crystal, system, method, remark, ¹¹⁵In C_Q [MHz]
amorphous InGaZnO4 quenched at 3 K/ps, "In atom (bonded to 5 O; 2.79 Å from the defect) at an O vacancy holding one H (charge +1; as H on metal; the missing O was bonded to 2 In, 1 Ga and 1 Zn; nearest metals In at 2.1 Å, Zn at 2.2 Å, Ga at 2.2 Å, In at 2.8 Å and Ga at 3.3 Å)", HSE06 on r²SCAN geometries, "such values missed their lab check, which had only other elements; a learned potential made the glass; includes a lasting rearrangement of the glass", -328